{"compound": "Ge1 Se1 Sn1 Te1", "system": "2D form, uniaxial strain εyy = +1.6%, y in-plane and ⊥ shortest lattice vector", "method": "LDA", "remark": "doubtful", "E_vac − E_VBM [eV]": 4.19}
{"compound": "Mo1 Nb1 S3 Se1", "space_group": "P3m1", "system": "at a pressure of 0.5 GPa", "method": "r2SCAN+D3(BJ)", "a-axis lattice constant [Å]": 3.274, "c lattice constant [Å]": 12.34, "volumetric mass density [g/cm3]": 5.278, "average nearest-neighbor distance [Å]": 2.455, "minimum first-shell distance around Se [Å]": 2.573, "longest Se–X distance (X = first-shell neighbor) [Å]": 2.573}
{"compound": "beta-Er2Si2O7", "method": "rigid-ion Morse (force field)", "incompressibility [GPa]": 148}
{"compound": "Al1 Ga5 N6", "space_group": "P31m", "system": "uniaxial strain ∥ [11-20]: -1%", "method": "HSE06@PBE", "calculated bandgap [eV]": 3.32}
{"compound": "Fe2 Ni9 Pt1", "space_group": "P4/mmm", "system": "under biaxial strain of +3% in the (001) plane", "method": "PBEsol", "a-axis lattice constant [Å]": 3.638, "c lattice constant [Å]": 10.15, "volumetric mass density [g/cm3]": 10.32, "average nearest-neighbor distance [Å]": 2.460, "minimum first-shell distance around Ni [Å]": 2.436, "longest Ni–X distance (X = first-shell neighbor) [Å]": 2.572}
{"compound": "Pb8S6SeTe", "space_group": "R-3m", "system": "-1% uniaxial strain along [0001]", "method": "PBE", "total energy per atom referenced to zero strain [meV/atom]": 0.454, "σ (uniaxial, tension positive) [GPa]": -0.488}
{"compound": "Ba1 Cr1 Sb2", "space_group": "I4/mmm", "system": "uniaxial strain ∥ [100]: -1.2%", "method": "MACE-MPA-0 (machine-learned potential)", "total energy per atom referenced to zero strain [meV/atom]": 0.695, "σ (uniaxial, tension positive) [GPa]": -0.594}
{"compound": "Ca1 Cu2 Si2", "space_group": "I4/mmm", "system": "at a pressure of 6 GPa", "method": "BLYP", "density of electronic states g(E) within roughly 0.2 eV on either side of the Fermi level [states/eV per atom]": 0.287}